DFT results

## Mn₂Co₄SnSb in R3̄m
PET-OMat-S (machine-learned potential) results
formation energy from the elements: -0.1 eV/atom